Calculated properties

Task: estimate the PBEsol result for Ra_La (6-fold site) in La3AgO6 (P2/m, monoclinic) (1 in 12).
Answer: substitution energy 4.87 eV

Q: What does r2SCAN give for Mn2FeCo (Cm, monoclinic)?
A: The density of states within about 0.4 eV of the Fermi level is 1.218 states/eV per atom.